First-principles data

r2SCAN gives hafnium at the scandium position in CoGaNiSc (space group F-43m) (sublattice concentration 1/8) a density of states within about 0.4 eV of the Fermi level of 0.316 states/eV per atom, a spin polarisation near the Fermi level of 57.91 % and a largest spin moment on one atom of 1.265 μB.

r²SCAN+SOC gives a neutral copper antisite on the palladium site in CuPdV3 (space group I4mm) (supercell of 25 atoms) a density of states within about 0.4 eV of the Fermi level of 0.852 states/eV per atom.

vdW-DF-cx gives neutral hydrogen at an interstitial site in CuGa4Rh3Sr2 (space group P-4m2) (supercell of 30 atoms) a density of states within about 0.4 eV of the Fermi level of 0.507 states/eV per atom.

LDA predicts that NbS2Se2Sn (space group P-3m1) has a density of states within about 0.4 eV of the Fermi level of 0.323 states/eV per atom.

PBEsol predicts that neutral hydrogen at an interstitial site in BaIn6Zn (space group P4/mmm) (supercell of 32 atoms) has a density of states within about 0.4 eV of the Fermi level of 0.297 states/eV per atom.

PBEsol gives vanadium at the aluminum position in AlCTi2 MAX phase (sublattice concentration 1/8) a density of states within about 0.4 eV of the Fermi level of 0.536 states/eV per atom, a spin polarisation near the Fermi level of 6.30 %, a net spin moment of the cell of 2.437 μB and a largest spin moment on one atom of 1.563 μB.

PBEsol predicts that Mo2As2P (space group Cm) has a density of states within about 0.4 eV of the Fermi level of 0.416 states/eV per atom and an energy of mixing from Mo2P3 and Mo2As3 in the C2/m structure of 6.601 meV/atom.

r²SCAN+rVV10 gives Au7Cd3 (space group C2/m) a density of states within about 0.4 eV of the Fermi level of 0.270 states/eV per atom.

BLYP gives Co2Ge2NiPd (space group P3m1) a density of states within about 0.4 eV of the Fermi level of 0.799 states/eV per atom and a largest spin moment on one atom of 0.007 μB.

r2SCAN predicts that ruthenium at the hafnium position in 1T-HfTe2 (space group P-3m1) (sublattice concentration 1/9) has a density of states within about 0.4 eV of the Fermi level of 0.311 states/eV per atom.

r²SCAN+D3(BJ)-ATM gives C4Ti5W3 (space group R3m) a density of states within about 0.4 eV of the Fermi level of 0.643 states/eV per atom.

HSE06 gives a neutral strontium vacancy (14-fold site) in BiGa5Sr5 (space group P-6m2) (supercell of 33 atoms) a density of states within about 0.4 eV of the Fermi level of 0.220 states/eV per atom.

r²SCAN+D3(BJ)-ATM gives Ge3Ir4ScSr2 (space group P-4m2) a density of states within about 0.4 eV of the Fermi level of 0.432 states/eV per atom.

HSE06 gives a neutral copper antisite on the tin site in Cu2SnZr (space group P6_3/mmc) (supercell of 32 atoms) a density of states within about 0.4 eV of the Fermi level of 0.167 states/eV per atom.

r2SCAN predicts that a neutral yttrium vacancy in LaRu4Y (space group F-43m) (supercell of 24 atoms) has a density of states within about 0.4 eV of the Fermi level of 1.217 states/eV per atom.

PBEsol predicts that BPt2Rh4Sc2 (space group I4/mmm) has a density of states within about 0.4 eV of the Fermi level of 0.625 states/eV per atom.